r²SCAN+rVV10 run on atomic O adsorbed on amorphous SiO2 with 2.1 OSiMe3 and 2.1 OH per nm², areal density of adsorbates: 0.69 nm⁻² (remark: distant slab atoms move, so it may depend on the cell's size; one small patch, and a learned potential made the glass; the surface is metastable, as it has a lower form; at best metastable, as a reacted form is lower in r2SCAN+rVV10; a bond of the surface opens) finished: distortion energy of the surface on adsorption = 3.32 eV, interaction energy between the distorted adsorbate and distorted surface = -5.16 eV, nonlocal vdW term of the adsorption energy = -0.11 eV, ΔE_ZPE on adsorption = 0.10 eV, highest adsorbate harmonic frequency = 977 cm^-1
r²SCAN+rVV10 run on SiMe3(NHSiMe3) adsorbed on bare Rh(111), coverage 1.01 × 10¹⁴ cm⁻², molecular state (remark: at best metastable, as a reacted form is lower in r2SCAN+rVV10) finished: distortion energy of the surface on adsorption = 0.03 eV, adsorbate deformation energy = 0.16 eV, interaction energy between the distorted adsorbate and distorted surface = -1.29 eV, nonlocal vdW term of the adsorption energy = -0.78 eV